DFT (r2SCAN) run on amorphous In_5Sb_1O_x (remark: a learned potential made the glass; not checked against measurements) finished: mean m*_e (electron effective mass) = 0.202 m₀, ion-clamped dielectric constant = 4.42, density = 6.74 g/cm³
hybrid DFT (HSE06) run on bixbyite indium oxide (space group Ia3̄, #206), Cu_In, charge -1, spin 1/2, on the In site with 6 O at a mean 2.19 Å, about C2 symmetry, nucleus: In with 6 O at 2.13 to 2.23 Å, 3.72 Å from the atom with the most spin, mean of 2 alike (remark: the isotropic part lacks core polarization) finished: smallest-magnitude principal value of the ¹¹⁵In hyperfine tensor = -1.57 MHz, indium-115 hyperfine tensor eigenvalue with the second-largest absolute value = -4.90 MHz, largest-magnitude principal value of the ¹¹⁵In hyperfine tensor = -4.96 MHz
LAK on r2SCAN geometries run on InGaZnO₄ in the amorphous phase, O atom (bonded to 2 In and 2 Zn; to 2 In and 1 Zn without the defect; 2.93 Å from the defect) at an O vacancy (charge +2; the missing O was bonded to 2 Ga and 1 Zn; nearest metals Ga at 2.1 Å, Zn at 2.2 Å, Ga at 2.6 Å, Zn at 3.0 Å and In at 3.2 Å) (remark: such values missed their lab check; a learned potential made the glass) finished: oxygen-17 quadrupolar coupling C_Q = 2.06 MHz
rev-vdW-DF2//r2SCAN+rVV10 run on AlN(101̄0) with each topmost Al capped by one OH and each topmost N by one H, etch step *Al + *OH + HBr(g) → *Al-Br + H2O(g) (HBr turning OH into H2O), 0.93 nm² cell (remark: not checked against measurements; a barrierless path may exist; a higher saddle may lie on the way; the saddle covers only a later part of the step; the surface is metastable, as it has a lower form) finished: energy barrier measured from the path's initial state = 0.74 eV, transition-state energy relative to the separated reactants = -0.05 eV
LAK on r2SCAN geometries run on amorphous multicomponent oxide with In, Ga and Zn cations in a mole ratio of 2:1:3, O atom (bonded to 2 In and 2 Zn; to 1 In and 3 Zn without the defect; 2.97 Å from the defect) at an O vacancy holding one H (charge -1; as H on metal; the missing O was bonded to 1 In and 2 Zn; nearest metals Zn at 1.9 Å, Zn at 2.2 Å, In at 2.4 Å, In at 2.8 Å and Zn at 3.1 Å) (remark: such values missed their lab check; a learned potential made the glass; it may ionize in a larger cell; metals trap two of the electrons, and in HSE06 such forms are almost never as stable as charge +1; the sign means little, as η is near 1) finished: oxygen-17 quadrupolar coupling C_Q = -1.67 MHz
DD-PBE0 on HSE06 geometries run on wurtzite GaN (space group P63mc), As on Ga's site, charge +1, spin 1/2, about C3v symmetry, nucleus: As with 4 N at 1.91 to 2.16 Å, part of the defect, 2.16 Å from the atom with the most spin (remark: this charge is never the stable one; the isotropic part lacks core polarization) finished: isotropic hyperfine coupling to arsenic-75 = 4287 MHz, ⁷⁵As anisotropic hyperfine constant b (A∥ = a + 2b) = 16.8 MHz
HSE06 on r2SCAN+rVV10 geometries run on unsupported (110) nanosheet comprising 8 cationic layers of t-Hf₀.₅Zr₀.₅O₂ (P42/nmc), indexed on a 3.6 × 3.6 × 5.2 Å cell, Hf and Zr in alternate planes, with 2 H2O taken up on each face per 26 Å² cell (remark: not checked against measurements) finished: energy of the uncleaved crystal above the bulk monoclinic phase (space group P21/c) = 124.8 meV per cation
ωB97M(2)//PBE0-D3(BJ) run on gas-phase reaction CH3CH(CH3)NCHCHO → CH3CHCH2 + NHCHCHO (remark: not checked against measurements) finished: ΔH_r(T = 298 K) = 99.8 kJ mol⁻¹
r2SCAN+rVV10 run on tetragonal P42/nmc ZrO₂ with Mg substituting 3.12% of the cation sites and charge-compensating vacancies on 1.56% of the O sites, clamped to the polar phase's (001) plane at -1% biaxial strain, in its own lowest orientation, one quasi-random Zr31MgO63 cell (remark: this method missed its lab check) finished: mean static dielectric constant at fixed strain = 43.2, clamped out-of-plane static dielectric constant with the c axis lying in the film plane = 57.9, lowest principal static dielectric constant at constant strain = 18.9, intermediate principal value of the clamped static dielectric tensor = 51.5, ε_max^S (static, largest principal value) = 59.1
rev-vdW-DF2 run on CoAl(110) slab with one Si atom substituted at the Co site 4.1 Å below its Al/Co-terminated surface finished: height of the silicon atom over the uppermost atoms of the pristine surface = -4.02 Å, Si off-centering distance = 0.12 Å, closest silicon–aluminum contact distance = 2.53 Å, closest silicon–cobalt contact distance = 2.69 Å, net Bader charge of Si = -1.40 e, Δr_max (host atoms) = 0.17 Å
r2SCAN+rVV10 run on a free-standing (210) film of 3 cation layers cut from brookite (Pbca) TiO2, indexed on a 9.2 × 5.4 × 5.1 Å cell, bare (remark: not checked against measurements; these methods wrongly put other TiO2 phases below rutile) finished: total energy minus that of the bulk rutile (P42/mnm) phase = 391.2 meV per cation, bulk transformation energy from rutile (P42/mnm) to the polymorph from which the slab was cut = -15.8 meV per cation
r2SCAN-D4//ωB97X-D3(BJ) run on gas-phase dissociation HNEt2 → CH3CH2NHCH2CH2 + H, parent molecule: diethylamine (remark: not checked against measurements) finished: BDE at 0 K = 4.08 eV
transition-state theory on HSE06-D3(BJ)//r2SCAN+rVV10 with a CCSD(T) cluster correction run on amorphous SiO₂ with 4.1 × 10¹⁴ Si-CH₃ groups/cm², etch step (*O)3Si(CH3) + HF(g) → (*O)2SiF(CH3) + *OH (HF breaking the Si-O back bond), at the Si that starts bonded to O at 1.62, O at 1.64, O at 1.67 and C at 1.85 Å, whose 1.62 Å bond breaks, 1.45 nm² cell (remark: r2SCAN+rVV10 missed its lab check on barriers; may include the release of crowding strain; one patch of a glass that a learned potential made; one site of one small amorphous model) finished: log₁₀[r(1 Torr, 25 °C)/s⁻¹] for reaction from the gas phase (r per free site) = -13.2, log₁₀[r(1 Torr, 250 °C)/s⁻¹] for reaction from the gas phase (r per free site) = -6.5, log₁₀[r(1 Torr, 600 °C)/s⁻¹] for reaction from the gas phase (r per free site) = -2.9, log10 of the rate constant in s⁻¹ for reaction from the adsorbed state at 25 °C = -9.1, log10 of the rate constant in s⁻¹ for reaction from the adsorbed state at 250 °C = -0.3, log10 of the rate constant in s⁻¹ for reaction from the adsorbed state at 600 °C = 4.4
transition-state theory on optB88-vdW//r2SCAN+rVV10 run on amorphous MoO3 with 4.1 OH per nm² (a model of molybdenum's native oxide), carrying the product of O-H* + MoO2Cl2 → O-MoO2Cl* + HCl, reaction MoO2Cl* + H2 → MoHOCl(OH)*, 1.46 nm² cell, gas at 10 Pa (remark: not checked against measurements; one patch of a glass that a learned potential made; the precursor's own reaction is doubtful) finished: log10(k/s⁻¹) from the adsorbed state at 250 °C = -5.6
HSE06-D3//r2SCAN+rVV10 run on H2O2 adsorbed on β-Si3N4(0001) with 6.0 NH2 and 6.0 NH per nm², coverage 0.67 per nm², intact (remark: not checked against measurements) finished: adsorption energy (negative if bound) = -0.63 eV
DD-r2SCAN run on zinc-blende silicon carbide, Fe_Si, in its lowest form at each charge (remark: the spin is unsure; not checked against measurements) finished: min eig(P_ij), elastic dipole tensor, q = +1, E_F − E_VBM = 0 (positive for expansion) = -0.2 eV, intermediate principal value of the elastic dipole tensor (positive = expansive) for charge state +1, Fermi level at the VBM = -0.2 eV, P_max(q = +1, E_F = E_VBM), largest eigenvalue of the elastic dipole tensor (positive = expansion) = 1.8 eV
scalar-relativistic LDA run on an isolated pair of neutral N and Bi atoms, lowest electronic state found, relative to the separate atoms (remark: not checked against measurements; lacks spin-orbit coupling, which matters here) finished: pair potential V(r) at r = 1.4 Å = 5.700 eV, pair potential V(r) at r = 1.5 Å = 0.791 eV, pair potential V(r) at r = 1.6 Å = -2.110 eV, pair potential V(r) at r = 1.8 Å = -4.424 eV, pair potential V(r) at r = 2 Å = -4.445 eV
binary-encounter-Bethe (BEB) theory on Hartree-Fock orbitals with an ωB97M-V threshold run on gaseous GaCl2(OMe), name: dichloro(methoxo)gallium (remark: not checked against measurements) finished: total cross section for ionization by electron impact at 12 eV = 0.0987 Å², total cross section for ionization by electron impact at 15 eV = 1.13 Å², total cross section for ionization by electron impact at 20 eV = 3.88 Å², total cross section for ionization by electron impact at 30 eV = 7.92 Å², total cross section for ionization by electron impact at 50 eV = 11.5 Å², total cross section for ionization by electron impact at 70 eV = 12.4 Å²
ωB97M-V//ωB97X-D3(BJ) run on the gas-phase dissociation TeOF3⁻ → TeOF2⁻ + F (remark: not checked against measurements) finished: D(0 K) = 4.49 eV
rev-vdW-DF2 run on the reaction RuCp(CO)* → Ru(Cp)* + CO* on Ru(10-15) finished: d_TS(Ru-C), breaking bond = 2.66 Å, imaginary frequency of the transition state (magnitude, rigid slab) = 144 cm^-1, net charge on the adsorbate at the saddle point (Bader partitioning) = -0.51 e, ZPVE correction to the forward barrier height = -0.03 eV
r2SCAN+rVV10 run on fluorinated m-HfO₂(001) (7.6 bridging F nm⁻²) after exchange of 0.9 O nm⁻² for 2 F apiece, 1.05 nm² cell (remark: a rebuilt layer, which a real surface needn't reach; the starting surface has a lower form) finished: number of cleaved back bonds in the supercell = 2
rev-vdW-DF2 run on Bi adatom defect on a suspended 1T-HfSe₂ monolayer (remark: not checked against measurements) finished: formation energy for q = 0 with μ_Bi = E(bulk Bi) = 1.98 eV
r2SCAN + Boltzmann transport run on SrNi₂Ge (space group P6₃/mmc, #194) (remark: this method missed its lab check) finished: a-axis phonon-limited resistivity at 673 K = 18.9 μΩ cm, phonon-limited electrical resistivity along c at 673 K = 283 μΩ cm, phonon-limited electrical resistivity at 673 K, averaged over directions = 27.5 μΩ cm
rev-vdW-DF2 run on SiCl₃F_ad → SiCl₃_ad + F_ad on RhSi(011) (MnP-type, Si-terminated, axes b < a < c) (remark: not checked against measurements) finished: reaction energy with each species adsorbed separately = -1.15 eV
ωB97M-V//ωB97X-D3(BJ) run on GeHFCl⁻(g) → GeHCl⁻(g) + F(g) (remark: not checked against measurements) finished: D(0 K) = 5.39 eV
B2GP-PLYP-D3(BJ)//ωB97X-D3(BJ) run on gaseous InH(NMe3), name: hydrido(trimethylamine)indium (remark: not checked against measurements; the ion is at best metastable) finished: vertical photodetachment energy of the anion (loosely associated fragments) = 0.29 eV
CCSD(T)//ωB97X-D3(BJ) run on gas-phase dissociative ionization e⁻ + AsCl2(OEt) → AsCl2⁺ + OEt + 2 e⁻ (remark: not checked against measurements; a structure keeps a stray imaginary mode) finished: reaction threshold energy from thermochemistry at 0 K = 11.90 eV
RPA@PBEsol//r2SCAN+rVV10 run on atomic O adsorbed on bare NiSi(010), in the setting Pnma, whose b is the shortest axis, coverage 0.89 per nm² (remark: not checked against measurements; the thin slab distorts; the surface is metastable, as it has a lower form; a bond of the surface opens) finished: adsorption energy (negative if bound) = -5.90 eV
PBEsol ΔSCF on r2SCAN+rVV10 geometries run on adsorbate-free W(110), Cl atom (bonded to Hf) of intact adsorbed HfCl4, coverage 0.88 per nm² (remark: not checked against measurements; a charge-transfer final state, so the main line may lie higher) finished: Cl 2p3/2 BE shift (after adding the work function of the surface without adsorbates, reference: Cl attached to Hf in HfCl₄ vapor) = -2.93 eV
DD-PBE0 run on fluorine substituting for oxygen in amorphous indium zinc oxide with In:Zn = 1:3, at an O site originally bonded to Zn at 1.96 Å, Zn at 1.96 Å, Zn at 2.00 Å, Zn at 2.05 Å (remark: a learned potential made the glass; not checked against measurements; one site in one model) finished: ΔE for filling V_O with ½F₂ (q = 0 → +1, E_F = E_CBM, negative if favorable) = -4.58 eV, ΔE for filling V_O with ½F₂ (q = +2 → +1, E_F = E_CBM, negative if favorable) = -5.21 eV
rev-vdW-DF2 run on CpH adsorbed on Si/Ti-terminated Ti5Si3(0001) (remark: the program warned about an electronic state) finished: ΔZPVE on adsorption = -0.02 eV, adsorbate net charge from Bader charge analysis = -1.14 e, adsorption-induced work function change at a coverage of one adsorbate per 1.44 nm² = -0.53 eV, highest harmonic wavenumber of the adsorbate = 3121 cm^-1
hybrid DFT (HSE06) run on SiO₂/Si(110), O atom (bonded to 2 Si at 1.63 to 1.64 Å with an angle of 121°; 2.8 Å from the defect's centre; 2.1 Å into the amorphous SiO2 from the interface) at an O vacancy (charge 0; 2.5 Å into the amorphous SiO2 from the interface) in a stack (remark: one small model of the interface) finished: q_IAO(O) in the ground state = -0.93 e